Computed values

DFT (PBEsol) predicts that Hg2SnGeAsP3 [P1] has a calculated E_gap of 0.00 eV.

AM05 gives BAl3N3P [Amm2] a volume of 11.2 Å³/atom.

MACE-MPA-0 (machine-learned potential) predicts that Sb2Ti4O11 [C2/m] has a ΔEf of -2.67 eV per atom.

hybrid DFT (HSE06) predicts that CsMgAgTe2 [I-4m2] has a conduction-band effective mass of 0.19 m0.

hybrid DFT (HSE06) predicts that calcium trisulfide (CaS3) [P-421m] has a calculated E_gap of 2.64 eV.

DFT (PBEsol) predicts that RbTlSe [R3m] (remark: without LO-TO splitting) has a highest phonon wavenumber at q = 0 (without LO–TO splitting) of 130 1/cm.

DFT (r2SCAN) gives PtZn2Ge [P63/mmc] a volume of 15.9 Å³/atom.

WC predicts that KNa3Pt2H4 [P-4m2] has a ΔEf of -0.29 eV per atom.